DFT results

According to HSE06 hybrid DFT, LiGdMgSiO4F2 (space group I41/acd) has a heat of formation of -3.3 eV per atom. At the r2SCAN+U level, BaCu2O4 (space group P4/mnc) shows a mass per unit volume of 4.95 g/cm3. At the r2SCAN meta-GGA level, Ti13Nb3As12 (space group R3) shows a heat of formation of -0.9 eV per atom. At the r2SCAN meta-GGA level, a (101̄0) slab of lithium nickel germanide (LiNi₂Ge₂) (space group No. 164) (spin-paired calculation) shows a specific surface energy of 1.0 J/m². According to r2SCAN+rVV10, As4 Ge1 Te7 (space group No. 164) has a net magnetic moment μ of 0.0 μB/atom. At the r2SCAN meta-GGA level, As4 Cs2 In2 K2 Mg1 (space group No. 49) shows a heat of formation of -0.7 eV per atom. At the r2SCAN meta-GGA level, gallium aluminum oxide (Ga₁₁AlO₁₈) (space group No. 143) shows a G of 107 GPa and a modulus of elasticity of 280 GPa. At the r2SCAN meta-GGA level, copper aluminum tin sulfide (CuAlSnS₄) (space group No. 82) shows a net magnetic moment μ of 0.0 μB/atom. Experimentally, Cd3Al2Ge3O12 (Ia-3d) has a density of 5.97 g/cm³ (garnet, powder, buoyancy in n-octane). At the r2SCAN meta-GGA level, Cd3Al2Ge3O12 (space group Ia-3d) shows a mass per unit volume of 6.02 g/cm3, a formation energy with respect to competing phases of -32 meV per atom and an E_coh per atom of 4.90 eV per atom. At the HSE06 hybrid DFT level, Cu2 Ge1 Rh1 Se4 (space group No. 121) shows a calculated direct gap E_g^dir of 0.74 eV, a mass per unit volume of 5.80 g/cm3 and a formation energy with respect to competing phases of 173 meV per atom. At the r2SCAN+rVV10 level, Bi2 Li2 Se3 Te1 (space group No. 166) shows a net magnetic moment μ of 0.0 μB/atom. At the r2SCAN meta-GGA level, the (111) surface of Mn2Pd6B (space group Fm-3m) shows a specific surface energy of 1.6 J/m². According to r2SCAN, averaged at 300 K, over all directions, bismuth aluminum oxide (BiAlO₃) (space group No. 26) has an average hole effective mass of 0.65 m_e. According to r2SCAN+U, magnesium iron oxide (Mg₁₂FeO₁₃) (space group No. 148) has a mass per unit volume of 3.79 g/cm3 and a formation energy with respect to competing phases of 5 meV per atom. At the a search for hops corrected in HSE06 (with a learned potential, which alone relaxed some or all structures) level, lanthanum platinum oxide (La₂Pt₂O₇) (space group No. 227) (ion: O, by: vacancy, directions: 1) (remark: here with no correction for the supercell's size) shows a HSE06 hybrid-functional diffusion barrier of oxygen vacancies along the easiest route of 1.24 eV. At the HSE06 hybrid DFT level, lanthanum iridium oxide (La₂IrO₆) (space group No. 14) shows a calculated band gap E_g of 2.0 eV.